tetragonal yttrium scandium telluride Y2ScTe2 in P4/mbm, (1 0 0) surface, film 12.0 angstroms in thickness by HSE12s (remark: doubtful: it includes the strain energy of another functional's geometry) -> surface energy γ 0.8 J/m²
MgAgPdAl2 in P-1 by MACE-MPA-0 (machine-learned potential) -> volume per atom 17 A^3/atom